r²SCAN ΔSCF on r²SCAN+rVV10 geometries predicts that a surface Zr atom (bonded to 6 O, and to O of the adsorbate; 1.6 Å below the adsorbate-free surface's top heavy atom) beside intact adsorbed butanal on hydroxylated monoclinic ZrO2(-111), with 4.5 bridging OH per nm² (coverage 0.75 per nm²) (remark: its lab check passed, but had no case like this; a bond of the surface opens; less sure for a transition metal in a compound) has a zirconium 3d5/2 core-electron binding energy shift (ΔCEBE) from the same level in the substrate of -0.06 eV, a Zr 3d5/2 initial-state shift vs. the substrate line of -0.17 eV and a relaxation contribution to the Zr 3d5/2 chemical shift with respect to the substrate peak of 0.11 eV.